{"formula": "monoclinic ordered Ga0.5Al1.5O3", "sg": "Cm", "case": "+2.4% shear strain between [100] and [010]", "xc": "PET-MAD-S 1.6 (machine-learned potential)", "E(ε) − E(0) [meV per atom]": 2.115, "shearing stress [GPa]": 2.943}